First-principles data

Compound; Space group; Method; Result
Ba2AgSbO6; I4/m; DFT (PBEsol); "modulus of rigidity (Hill average) 38.57 GPa; Young's modulus E in the Hill approximation 103.7 GPa; c11 206.6 GPa; c12 88.48 GPa; c13 81.98 GPa"
Hf3Zr6Ti3Fe2Se4; P31m; HSE06 hybrid DFT; calculated Eg 0.00 eV